Calculated properties

TiPtAuCu [I-4m2, #119] by r2SCAN -> DOS within ~0.4 eV of EF 0.726 states/eV per atom
PdNi2Al3 [P4/mmm, #123] by r2SCAN -> volume 12.6 A^3/atom
Al5P3As2 [C2], neutral P vacancy (site 1 of 2), 30-atom cell by PBEsol -> total spin magnetic moment of the cell 0.988 μ_B, maximum site-projected spin moment 0.069 μ_B
NiCu5Al4 [Cm, #8], neutral V_Cu (next to 6 Al, 4 Cu and 2 Ni), supercell size: 30 atoms, reference: pure elements by r2SCAN -> defect formation energy 1.02 eV
IrPS3Se [C2/m, #12] by r²SCAN+D3(BJ)-ATM+SOC -> computed E_gap 1.63 eV
Ca2AgGaN(001) surface [P2_1/m, #11], 7.4 Å thick film by r2SCAN -> DOS within ~0.2 eV of EF 0.289 states/eV per atom
BaPtIn3(100) surface [I4mm, #107], 7.1 Å thick film by PBEsol -> electron work function 3.63 eV
Ti3IrCo2 [P4/mmm, #123] by HSE12 -> DOS within ~0.2 eV of EF 0.333 states/eV per atom, spin polarization P close to the Fermi level 57.72 %, maximum site-projected spin moment 1.820 μ_B
GaAl4As2Sb3(010) surface [Cm, #8], 8.4 Å thick film by r²SCAN+rVV10 -> electron affinity χ 4.11 eV
CuGeAsS(11-20) surface [R3m, #160], 5.7 Å thick film by PBEsol -> specific surface energy 0.63 J m-2
CsMoO3(110) surface [P2_1/m, #11], 8.0 Å thick film by TASK -> electron affinity χ 1.79 eV
MgLi2SiSe4 [I-42m, #121] by r2SCAN -> average electron effective mass 0.27 m_e
CoNi2(0001) surface [P-3m1, #164], 18.0 Å thick film by WC -> magnetization M 1.03 μB/atom
Ga2PSb [Pmc2_1, #26] by r2SCAN -> Debye characteristic temperature from elastic data 335.7 K
Ba2YSnO6 [Fm-3m], F substituting for O, 1 in 18 by HSE03 -> DOS within ~0.4 eV of EF 0.591 states/eV per atom
CoPt3Ni3 [Imm2, #44] by PET-OMat-S (machine-learned potential) -> formation energy -0.06 eV per atom
YCo2Si2 [I4/mmm], neutral Y vacancy, 25-atom cell, from the pure elements by LDA (remark: doubtful: it includes the strain energy of another functional's geometry) -> defect formation energy 5.03 eV
Hf4AlC2Te [P-6m2], neutral Hf-on-Al antisite, 32-atom cell by r2SCAN -> average outward displacement of the defect's nearest neighbors 0.019 Å, maximum host-atom displacement 0.107 Å
Nb2W2Mo(110) surface [Fmm2, #42], 9.1 Å thick film by PBEsol -> electron work function 4.09 eV
YRh4CuGa2 [P4/mmm, #123] by PBEsol -> DOS within ~0.4 eV of EF 0.516 states/eV per atom
Sc4HfN5(010) surface [Immm, #71], 4.5 Å thick film by HSE06 -> computed E_gap 0.00 eV
TiSbSe4 [C2/m, #12] by LDA -> computed E_gap 0.00 eV
Cs3AuGe4(001) surface [Pmmn, #59], 12.2 Å thick film by r2SCAN -> electron affinity χ 2.26 eV
AuAl [Pnma, #62] by HISS -> DOS within ~0.4 eV of EF 0.193 states/eV per atom